Simulation summary

BiSbSeTe2, Zn substituting for Sb in a sheet, 14.3% Zn by HSE06 hybrid DFT (remark: doubtful) => conduction band minimum below the vacuum level 5.6 eV
PtSSe [P-3m1], 2D sheet, 4 layers by revPBE => conduction band minimum below the vacuum level 4.4 eV
aluminum gallium nitride AlGaN2 [P3m1], (11-20)-oriented surface, 7.9 Å film by DFT (PBEsol) => conduction band minimum below the vacuum level 3.6 eV
4H-Ge(0001) slab, 13.4 Å film, hydrogen-capped by MS2 => conduction band minimum below the vacuum level 4.2 eV
ZrTi2SnS8 [P2], sheet, 2 layers by rev-vdW-DF2 (remark: doubtful: the cells may differ in a second way, such as a distortion that only some of them made, so their differences needn't come from the stated change) => conduction band minimum below the vacuum level 6.2 eV
potassium molybdenum sulfide KMo3S3 [P63/m], (0001)-oriented surface, 4.4 Å film by DFT-LDA => conduction band minimum below the vacuum level 4.3 eV
AsPSi2, 2D sheet by PBE0@PBE (remark: doubtful) => conduction band minimum below the vacuum level 3.2 eV
α-OPb, 2D sheet, 2 layers by DFT (PBE) => conduction band minimum below the vacuum level 2.2 eV